First-principles data

TM run on CsRbTlSb [Imm2] (remark: doubtful: it includes the strain energy of another functional's geometry) finished: formation energy = -0.32 eV per atom
r²SCAN run on trigonal Pt4PdCu7 [P-3m1] finished: formation energy = -0.14 eV per atom
rev-vdW-DF2 run on triclinic YAsS4 [P-1] finished: formation energy = -0.97 eV per atom
MS-B86bl run on tetragonal Ba2SrSnO [P4/mmm] finished: formation energy = -1.41 eV per atom
SevenNet-0 (machine-learned potential) run on Ru2CoCuAl2 [P4/mmm] finished: formation energy = -0.29 eV per atom
TM run on monoclinic Sc3In2Te6 [C2/m] (remark: doubtful: it includes the strain energy of another functional's geometry) finished: formation energy = -0.91 eV per atom
r²SCAN run on orthorhombic CaPd6In6 [Immm] finished: formation energy = -0.59 eV per atom
SevenNet-l3i5+D3(BJ) (machine-learned potential) run on trigonal NaLi3C2O6 [P-3m1] finished: formation energy = -1.77 eV per atom
TM run on monoclinic Zr3Ti5Si4 [Pm] (remark: doubtful: it includes the strain energy of another functional's geometry) finished: formation energy = -0.79 eV per atom
HSE run on rhombohedral BaRhPt2Ga4 [R-3m] (remark: doubtful: it includes the strain energy of another functional's geometry) finished: formation energy = -0.80 eV per atom
r²SCAN run on tetragonal NiOsAl4B4 [P4/m] finished: formation energy = -0.23 eV per atom
r2SCAN+D4 run on orthorhombic AlGaSiO5 [Cmc2_1] (remark: doubtful: it includes the strain energy of another functional's geometry) finished: formation energy = -2.75 eV per atom
DFT-LDA run on Zn5SSe4 [I-4] finished: formation energy = -0.61 eV per atom
rev-vdW-DF2 run on monoclinic GeSbSe [C2/m], freestanding sheet, 1L finished: formation energy = 0.07 eV per atom
DFT-LDA run on Ni2AlP [P21/c] (remark: doubtful: it includes the strain energy of another functional's geometry) finished: formation energy = -0.61 eV per atom
MS-B86bl run on orthorhombic Au2GaSn2 [Cmc2_1] (remark: doubtful: it includes the strain energy of another functional's geometry) finished: formation energy = -0.20 eV per atom